Calculated properties

Formula  Space group  System  Theory  Result
C20H20F6O4PS12  P-1  at 1 GPa  r2SCAN  DOS near EF (about ±0.4 eV) 0.064 states/eV per atom
Sr2SbTaO6  R-3  at 6 GPa  HSE06@PBE  calculated VBM–CBM gap 2.4 eV
VNi2Si  P21/m  at 20 GPa  r2SCAN  DOS near EF (about ±0.2 eV) 0.579 states/eV per atom
Pd3Cd7  Im-3m  -  r2SCAN  calculated density 8.752 g/cm^3; mean nearest-neighbour (NN) spacing 2.767 Å; lattice constant a 9.434 Å; average distance from the Cd site to its first coordination shell 2.862 Å